Simulation summary

## ZrPtSi (No. 216)
r²SCAN results
calculated direct gap Eg^dir: 2.16 eV